crystal & space group & functional & enthalpy of formation [eV per atom] & expt. \\
\hline
Nd2W3O12 & C2/c & DFT-r2SCAN & -2.84 & formation enthalpy = -4580.6 kJ/mol \\